When berndtite (SnS2) in No. 164 (at a pressure of 3 GPa) is calculated with PBE+D3(BJ), the average volume per atom is 20.9 Å^3/atom.